Simulation summary

- NiCr2GeO6 in R3: r2SCAN+U tensile strain at maximum stress 18 %, theoretical tensile strength along c 43.3 GPa
- HoCu4Au in F-43m: r2SCAN meta-GGA tensile strain at maximum stress 20 %, theoretical tensile strength σ_max in the cubic [001] direction 14.1 GPa